Computed values

Calculations on Ti2NbSi6(001) surface (space group C222, No. 21) (19.7 Å thick) with PBEsol yield a surface formation energy of 2.18 J/m^2.
Calculations on USiSe(100) surface (space group I4/mmm, No. 139) (7.7 Å thick) with PBEsol yield a surface formation energy of 1.49 J/m^2.